First-principles data

At the ωB97M-V/SMD//B3LYP-D4 level, the aqueous cleavage of the Si-N bond of SiF3-N(SiH3)2 (a cluster model of silicon nitride) by HF2⁻ (no further explicit waters, etchant at 1 mol/L, associative path) (remark: this method missed its lab check; with so few waters the separated reactants lie too high, so the etchant seems too reactive) shows a ΔG of the reactant complex vs. separated reactants (25 °C) of 26.4 kJ mol⁻¹, a free energy of intermediate 1 (adduct) at 25 °C with respect to the separated reactants of -36.1 kJ mol⁻¹, a Gibbs energy change from the separated reactants to transition state 2 (formation of the Si–F bond accompanied by hydrogen transfer) at 25 °C of 16.2 kJ mol⁻¹, a Gibbs energy ΔG of the 2nd intermediate (addition complex) relative to the infinitely separated reactants at 25 °C of -84.7 kJ mol⁻¹, a free energy of the third transition state (Si-N bond breaking) with respect to the isolated reactants at 25 °C of -72.8 kJ mol⁻¹ and a G_rel of the product complex (25 °C, reference: infinitely separated reactants) of -84.2 kJ mol⁻¹.